Experiment gives NaAlH4 (I41/a) a formation enthalpy of -115.5 kJ/mol (298 K). HSE06 hybrid DFT gives NaAlH4 (Cmcm) (remark: doubtful: it includes the strain energy of another functional's geometry) a ΔHf of -0.2 eV per atom.